First-principles data

We ran r²SCAN+rVV10 on tetragonal SrTiO₃(001) (SrO termination), clean at the outset, after O→Br exchange of 0.8 O per nm² with 2 Br per O removed (1.21 nm² cell) (remark: from a provisional projection) and found that its mean ICOHP of the intact back bonds to O before the modification (surface Sr bonded to 1 Br of the added atoms) is -0.62 eV and its mean ICOHP of the intact back bonds to O after the modification (surface Sr bonded to 1 Br of the added atoms) is -0.58 eV.
We ran r²SCAN+rVV10 with HSE06 band edges on a nitrogen atom occupying a tellurium lattice site in Mg₃CdTe₄ (magnesium cadmium telluride) in P-43m (an ordered alloy, with the pure elements as reservoirs) (remark: not checked against measurements) and found that its formation energy with Fermi level in mid gap is 1.96 eV and its most stable charge with Fermi level in mid gap is -1 e.
We ran PBEsol on HSE06 geometries on an osmium atom occupying a magnesium lattice site in periclase (MgO) (charge -1, spin 1/2, about D4h symmetry, nucleus: O with 5 Mg at 1.90 to 2.07 Å and 1 Os at 2.43 Å, 2.43 Å from the atom with the most spin, mean of 2 alike) and found that its isotropic ¹⁷O hyperfine coupling a is -153 MHz, its axial ¹⁷O hyperfine coupling b (A∥ = a + 2b) is -15.5 MHz, its quadrupole coupling eQVzz/h of ¹⁷O is -1.21 MHz and its net spin on the atom (in its Voronoi cell) is 0.118 electrons.
When an O atom (bonded to 4 Zn; 2.57 Å from the defect) at an O vacancy holding two H (charge 0; as two H on metals; the missing O was bonded to 4 Zn; nearest metals Zn at 2.0 Å, Zn at 2.1 Å, Zn at 2.4 Å, Zn at 2.8 Å and Zn at 2.9 Å) in amorphous gallium zinc oxide with an atomic Ga:Zn ratio of 1:5 is calculated with r2SCAN (remark: not checked against measurements; a learned potential made the glass; includes a lasting rearrangement of the glass; with the core hole its sign may differ), the initial-state O 1s binding-energy shift (relative to its element's mean in the defect-free film) is -0.18 eV and the initial-state O 1s binding-energy shift (relative to the same atom without the defect) is -0.21 eV.
When an O atom (bonded to 2 In and 1 Ga; 2.89 Å from the defect) at an O vacancy holding two H (charge 0; as two H on metals; the missing O was bonded to 4 In; nearest metals In at 2.2 Å, In at 2.2 Å, In at 2.3 Å, In at 2.4 Å and Ga at 3.7 Å) in amorphous indium gallium oxide with an atomic In:Ga ratio of 2:1 is calculated with LAK on r²SCAN geometries (remark: such values missed their lab check; a learned potential made the glass), the quadrupole coupling C_Q of ¹⁷O is 4.64 MHz.
We ran rev-vdW-DF2 on the reaction IrCp(CO)2* → Ir(CO)2* + (Cp)* on Ir(211) precovered with 1.6 (Cp) per nm² (1.82 nm² cell) (remark: this method missed its lab check on clean surfaces' barriers; no saddle, and the path may rise further) and found that its energy of the proposed path's top above the adsorbed reactant is 0.14 eV and its energy of the proposed path's top relative to the gas-phase reactant is -4.46 eV.
We ran PBEsol on HSE06 geometries on the complex formed by a tin atom occupying a gallium lattice site and an oxygen self-interstitial in β-Ga₂O₃ (charge 0, spin 1/2, on the Ga site with 6 O at a mean 2.00 Å, about C1 symmetry, nucleus: O with 3 Ga at 1.84 to 1.93 Å, 2.15 Å from the atom with the most spin) (remark: this charge is never the stable one) and found that its isotropic ¹⁷O hyperfine coupling a is -46.8 MHz, its axial ¹⁷O hyperfine coupling b (A∥ = a + 2b) is -33.0 MHz, its quadrupole coupling eQVzz/h of ¹⁷O is 3.43 MHz and its net spin on the atom (in its Voronoi cell) is 0.197 electrons.
When Hf–O bond cleavage in Hf(OH)F₂-OHf(OH)₃ (a cluster model of HfO₂) by HF₂⁻ in aqueous solution (3 further explicit waters, etchant at 1 mol/L, a path on which the metal first binds the new group) is calculated with ωB97M-V/C-PCM//B3LYP-D4 (remark: this method missed its lab check; includes the metal's uptake of water; the metal may hold too few waters; forms with a further bridge, which can be much lower, were left out), the Gibbs energy of the product complex relative to the separated reactants (25 °C) is -256.0 kJ/mol.